Within r²SCAN, the (100) surface of Ta3Si2 (space group P4/mbm) (ending in half a plane of Ta over Si) is found to have an outward relaxation of surface Ta atoms relative to the slab center of -0.21 Å.
a CrVMoO7(010) slab (space group No. 2) (top layer O, then CrO2) was studied in r2SCAN+U, where its outward relaxation of surface O atoms relative to the slab center equals -0.15 Å.
Within r²SCAN, an A-type Y2O3(0001) slab (space group No. 164) (top layer O, then Y) is found to have an outward relaxation of surface O atoms relative to the slab center of 0.03 Å.
Within r²SCAN, the (100) surface of BaSc2Si3O10 (space group P21/m) (ending in 2 O over O) is found to have an outward relaxation of surface O atoms relative to the slab center of -0.02 Å.
a BaC2O4(100) slab (space group No. 2) (top layer Ba, then 2 O) was studied in r²SCAN, where its outward relaxation of surface Ba atoms relative to the slab center equals -0.13 Å.
Within r²SCAN, the (110) surface of Ba2LuSbO6 (space group Fm-3m) (ending in 2 O over Ba2LuSbO2) is found to have an outward relaxation of surface O atoms relative to the slab center of -0.17 Å.
Within r2SCAN+rVV10, a HgSnSe(110) slab (space group No. 67) (top layer half a layer of SnSe, then Hg) is found to have an outward relaxation of surface Sn atoms relative to the slab center of -0.18 Å and an outward relaxation of surface Se atoms relative to the slab center of -0.08 Å.
a Pd25Ge9(0001) slab (space group No. 147) (top layer half a layer of Pd, then 3 Pd) was studied in r²SCAN, where its outward relaxation of surface Pd atoms relative to the slab center equals -0.26 Å.
Within r²SCAN, an YIr3B2(10-11) slab (space group No. 191) (top layer half a layer of Ir, then B) is found to have an outward relaxation of surface Ir atoms relative to the slab center of -0.44 Å.
The (01-1) surface of SrZnNi(PO4)2 (space group P-1) (ending in 2 O over O) was studied in r2SCAN+U, where its outward relaxation of surface O atoms relative to the slab center equals -0.11 Å.
an YRu2Ge2(101) slab (space group No. 139) (top layer half a layer of Y, then Ru) was studied in r²SCAN, where its outward relaxation of surface Y atoms relative to the slab center equals -0.45 Å.
a NaLi3BaB6O12(10-11) slab (space group No. 148) (top layer O, then Li, B, O, O and 2 O) was studied in r²SCAN, where its outward relaxation of surface O atoms relative to the slab center equals -0.06 Å.
Within r2SCAN+rVV10, a GdAgSe2(100) slab (space group No. 109) (top layer GdAgSe2, then GdAgSe2) is found to have an outward relaxation of surface Gd atoms relative to the slab center of -0.09 Å.
a Cs3HgCl5(010) slab (space group No. 62) (top layer Cs, then Cl) was studied in r2SCAN+rVV10, where its outward relaxation of surface Cs atoms relative to the slab center equals -0.30 Å.
The (001) surface of AgZn2InS4 (space group I-42m) (ending in half a plane of Zn over 2 S) was studied in r²SCAN, where its outward relaxation of surface Zn atoms relative to the slab center equals -1.12 Å.
The (001) surface of Sr2Ca3Ag2 (space group C2/m) (ending in half a plane of Ca over Sr) was studied in r²SCAN, where its outward relaxation of surface Ca atoms relative to the slab center equals -0.15 Å.
a Cu2TiS4(011) slab (space group No. 74) (top layer half a layer of Cu, then Cu and S) was studied in r²SCAN, where its outward relaxation of surface Cu atoms relative to the slab center equals -0.75 Å.
The (10-11) surface of O3-NaCrO2 (space group R-3m) (ending in half a plane of Na over O) was studied in r2SCAN+U, where its outward relaxation of surface Na atoms relative to the slab center equals 0.11 Å.
a CePt4In(110) slab (space group No. 216) (top layer half a layer of Pt, then CePt2In) was studied in r²SCAN, where its outward relaxation of surface Pt atoms relative to the slab center equals -0.33 Å.
a Mg5CrS6(131) slab (space group No. 12) (top layer Mg5CrS6, then Mg5CrS6) was studied in r²SCAN, where its outward relaxation of surface S atoms relative to the slab center equals 0.07 Å, its outward relaxation of surface Mg atoms relative to the slab center equals -0.13 Å and its outward relaxation of surface Cr atoms relative to the slab center equals -0.01 Å.
Within r²SCAN, a CaNiGa6(102) slab (space group No. 123) (top layer Ga, then 2 Ga) is found to have an outward relaxation of surface Ga atoms relative to the slab center of -0.34 Å.
The (001) surface of Sm2Cr2C3 (space group C2/m) (ending in Sm over C) was studied in r²SCAN, where its outward relaxation of surface Sm atoms relative to the slab center equals -0.06 Å.
a BaSr2O3(010) slab (space group No. 71) (top layer BaSr2O3, then BaSr2O3) was studied in r²SCAN, where its outward relaxation of surface Ba atoms relative to the slab center equals 0.06 Å, its outward relaxation of surface Sr atoms relative to the slab center equals -0.08 Å and its outward relaxation of surface O atoms relative to the slab center equals -0.12 Å.
The (001) surface of Ca5Pd2Au (space group I4/mcm) (ending in half a plane of Au over 2 Ca) was studied in r²SCAN, where its outward relaxation of surface Au atoms relative to the slab center equals -0.67 Å.